Formula; Case; Functional; Remark; Result
Si at the Σ5 (210)/[001] symmetric tilt GB in body-centred cubic Mo; solute coverage of one atom per 0.89 nm²; RPBE; only its sign in r2SCAN was checked against measurements; Rice-Wang change in cleavage work per impurity atom (negative when embrittling), impurity left in place on cleavage -0.22 eV
Hf in the symmetric tilt Σ3(111)/[11̄0] GB of fcc Cu; solute coverage of one atom per 0.66 nm²; RPBE; only its sign in r2SCAN was checked against measurements; Δ(2γ_int) per solute atom in the Rice-Wang model, solute at its most stable site on either fracture surface (negative = embrittling) -0.14 eV